At the r2SCAN+U level, Fe2NiSi2O8 (P21/c) (element: Li) shows an average binding energy of interstitial Li of 3.12 eV, an average Li intercalation voltage of 3.12 V, a ΔV/V0 on Li insertion of 2.6 %, an incorporated Li content x (atoms/f.u.) of 1 and an energy above competing phases after full Li insertion of 11 meV/atom.
At the r2SCAN+U level, WV2TiO10 (P21) (element: Li) shows an average binding energy of interstitial Li of 2.43 eV, an average Li intercalation voltage of 2.43 V, a ΔV/V0 on Li insertion of -2.8 %, an incorporated Li content x (atoms/f.u.) of 1 and an energy above competing phases after full Li insertion of 67 meV/atom.
At the r2SCAN+rVV10 level, Tl2VO4(AsO4) (Amm2) (element: Li) shows an average binding energy of interstitial Li of 2.78 eV, an average Li intercalation voltage of 2.78 V, a ΔV/V0 on Li insertion of 6.3 %, an incorporated Li content x (atoms/f.u.) of 1 and an energy above competing phases after full Li insertion of 92 meV/atom.
At the r2SCAN+U level, iron vanadate (P-1) (element: Li) shows an average binding energy of interstitial Li of 3.05 eV, an average Li intercalation voltage of 3.05 V, a ΔV/V0 on Li insertion of -15.1 %, an incorporated Li content x (atoms/f.u.) of 1 and an energy above competing phases after full Li insertion of 23 meV/atom.
According to r2SCAN+U, FeAsO3 (C2/m) (element: Li) has an average binding energy of interstitial Li of 2.84 eV, an average Li intercalation voltage of 2.84 V, a ΔV/V0 on Li insertion of -14.7 %, an incorporated Li content x (atoms/f.u.) of 1 and an energy above competing phases after full Li insertion of 45 meV/atom.
At the r2SCANh level, MoV2TiO10 (P21) (element: Li) shows an average binding energy of interstitial Li of 2.80 eV, an average Li intercalation voltage of 2.80 V, a ΔV/V0 on Li insertion of -3.8 %, an incorporated Li content x (atoms/f.u.) of 1 and a calculated Eg after Li filling of 1.36 eV.